Computed values

crystal & symmetry & case & method & result \\
\hline
Mg3Au & P-3c1 & (10-11) surface, ending in Mg over MgAu and Au and, on the other side, ending in Mg over Au & r2SCAN & γ_avg 1.03 J m⁻²; tensile surface stress averaged over both faces and all in-plane directions 0.4 N/m \\
I6 In1 Ta1 & C2/m, No. 12 & - & r²SCAN+rVV10 & exfoliation energy normalised by in-plane area 14.3 meV/Å^2; exfoliation energy 95 meV/atom; monolayer ionization potential 4.85 eV \\
cubic Y2O3 & Ia-3, No. 206 & Zr–vacancy defect pair (Zr_Y–Va_Y) & PBE0 & Eb (positive if bound) for Zr_Y (q = +1) + Va_Y (q = -3) → (Zr_Y–Va_Y) (q = -2) 1.07 eV \\
Ce1 Ga3 Pd1(101) surface & Cmcm, No. 63 & Ga termination above CePdGa & r2SCAN & work function Φ 4.1 eV \\
C9H4MnN2O4 & P21/c, No. 14 & - & r²SCAN+rVV10 & calculated single-layer band gap 2.31 eV \\
C2 Dy1 K1 O6(001) surface & C2/c, No. 15 & O termination above O and O & r2SCAN & surface formation energy 0.4 J m⁻² \\
β-Ca2SiO4 & P21/c & N on O's site, site 4e at 0.33 0.75 0.31 & HSE06 & (1+/2+) charge transition level above the VBM 0.90 eV; (1+/2+) charge transition level below the CBM 5.74 eV; (0/1+) charge transition level above the VBM 1.41 eV; (0/1+) charge transition level below the CBM 5.23 eV; (1−/0) charge transition level above the VBM 2.46 eV; (1−/0) charge transition level below the CBM 4.18 eV \\
perrierite-type Sr4Ti5Si4O22(001) surface & C2/m, No. 12 & 2 O termination above Ti4O4, from the bulk band edges & r2SCAN & E_vac − E_CBM 6.1 eV \\